Computed values

formula, space group, case, theory, result
mercury(II) molybdate, P2/c, temperature: 300, Boltzmann equation in r²SCAN, "isotropic average of the lattice thermal conductivity tensor at 300 K (Boltzmann transport, r2SCAN meta-GGA) 1.89 W/mK; lowest directional κ_L at 300 K (r2SCAN) 0.98 W/mK; ratio of the largest to the smallest principal lattice thermal conductivity at 300 K calculated with r2SCAN 2.92; mode-averaged phonon linewidth normalized by frequency at 300 K with the r2SCAN meta-GGA 4.5 %; ratio of coherence conductivity κ_c to total lattice thermal conductivity κ_L at 300 K (BTE with the r2SCAN functional) 18.23 %"
KCuZrTe3, Pnma, temperature: 300, Boltzmann equation in r²SCAN, "isotropic average of the lattice thermal conductivity tensor at 300 K (Boltzmann transport, r2SCAN meta-GGA) 1.14 W/mK; lowest directional κ_L at 300 K (r2SCAN) 0.38 W/mK; ratio of the largest to the smallest principal lattice thermal conductivity at 300 K calculated with r2SCAN 5.6; mode-averaged phonon linewidth normalized by frequency at 300 K with the r2SCAN meta-GGA 3.3 %; ratio of coherence conductivity κ_c to total lattice thermal conductivity κ_L at 300 K (BTE with the r2SCAN functional) 14.05 %"
MgZn4Te5, I-4, temperature: 300, Boltzmann equation in r²SCAN+rVV10, "isotropic average of the lattice thermal conductivity tensor at 300 K (Boltzmann transport, r2SCAN meta-GGA) 14.58 W/mK; lowest principal lattice thermal conductivity at 300 K from the phonon Boltzmann equation with r2SCAN force constants 14.19 W/mK; ratio of largest to smallest principal lattice thermal conductivity at 300 K from the phonon Boltzmann equation at the r²SCAN level 1.04; average phonon linewidth-to-frequency ratio at 300 K from the Boltzmann transport equation with r2SCAN 1.05 %; ratio of coherence conductivity κ_c to total lattice thermal conductivity κ_L at 300 K (BTE with the r2SCAN functional) 0.83 %"
ordered Mg0.8Zn0.2Se, I-4, temperature: 300, Boltzmann equation in r²SCAN+rVV10, "isotropic average of the lattice thermal conductivity tensor at 300 K (Boltzmann transport, r2SCAN meta-GGA) 14.36 W/mK; lowest principal lattice thermal conductivity at 300 K from the phonon Boltzmann equation with r2SCAN force constants 13.58 W/mK; ratio of largest to smallest principal lattice thermal conductivity at 300 K from the phonon Boltzmann equation at the r²SCAN level 1.09; average phonon linewidth-to-frequency ratio at 300 K from the Boltzmann transport equation with r2SCAN 0.79 %; ratio of coherence conductivity κ_c to total lattice thermal conductivity κ_L at 300 K (BTE with the r2SCAN functional) 0.73 %"